Within r²SCAN+rVV10, a free-standing (100) film of 5 cation layers cut from non-polar orthorhombic (Pbcn) HfO2 (indexed on a 4.9 × 5.7 × 5.2 Å cell, bare) (remark: not checked against measurements) is found to have an average bond length of 2-fold coordinated surface O of 1.96 Å, a mean net Bader charge of surface O coordinated to 2 metal atoms of -1.22 e, an average bond length of 3-fold coordinated surface O of 2.07 Å and a mean net Bader charge of surface O coordinated to 3 metal atoms of -1.30 e.
a free-standing (011) slab of polar orthorhombic (Pca21) Hf₀.₅Zr₀.₅O₂ with 8 cation layers (polar axis c, Hf and Zr in alternate planes, with 1 × (OH⁻ added on the positive face and H⁺ added on the negative face) per 37 Å² cell) was studied in r²SCAN+rVV10 (remark: not checked against measurements), where its ⟨M–O⟩ bond length of 2-coordinated O at the positive polar (P⁺) termination equals 1.98 Å, its average Bader charge on O atoms bonded to 2 cations at the positively polarized surface equals -1.25 e, its ⟨M–O⟩ bond length of 3-coordinated O at the positive polar (P⁺) termination equals 2.10 Å, its average Bader charge on O atoms bonded to 3 cations at the positively polarized surface equals -1.30 e, its mean bond length ⟨d⟩ between OH and its 1 cation neighbour on the face with positive bound charge equals 1.93 Å and its average Bader charge of OH coordinated to 1 cation on the positively polarized surface equals -0.63 e.